First-principles data

Crystal & Space group & System & Functional & Result \\
\hline
Ge6 Ni6 Zr1 & P$\bar{3}$1m, no. 162 & gallium dopant on a germanium site (site 2 of 3), 1 in 18 & DFT-r2SCAN & density of states within about 0.4 eV of the Fermi energy 0.609 states/eV per atom \\
At1 Br1 Ge1 & P3m1, no. 156 & tellurium dopant on an astatine site, 1 in 9 & rev-vdW-DF2 & ΔE$_{sub}$ 1.28 eV \\